First-principles data

low-density a-InGaZnO4 model with ρ = 5.24 g·cm⁻³, O atom (neighbours Ga at 1.86 Å (which has 4 O), In at 2.08 Å (4 O), In at 2.12 Å (5 O); 2.5 Å from the defect) at an O vacancy (charge +1; the missing O was bonded to 1 In and 2 Zn; nearest metals Zn at 2.0 Å, In at 2.2 Å, Zn at 2.9 Å, Ga at 3.1 Å and Ga at 3.3 Å); DFT (r2SCAN) (remark: a learned potential made the glass; it may ionize in a larger cell; this form is never the stable one in HSE06); s-like net spin within the atom's PAW radius: 0.012 electrons; α minus β p-electron population in the atom's PAW sphere: 0.028 electrons